Simulation summary

* amorphous HfO2 surface with OH at an areal density of 6.7 nm⁻², surface Hf atom (bonded to 6 O, and to O of the adsorbate; 3.1 Å below the adsorbate-free surface's top heavy atom) beside intact adsorbed SOCl2, areal coverage of 0.84 per square nanometer: r2SCAN ΔSCF on r2SCAN+rVV10 geometries (remark: its lab check passed, but had no case like this; one small patch, and a learned potential made the glass; its calibration, in a metal, may not carry over; at best metastable, as a reacted form is lower; less sure for a transition metal in a compound) Hf 4f7/2 core-level binding energy (CLBE, from the surface's pre-adsorption vacuum level, aligned to one measured peak) 20.94 eV